Simulation summary

PET-OMat-S (machine-learned potential) gives AgCuHgGeTe₄ in I4̄ a formation energy of -0.1 eV/atom.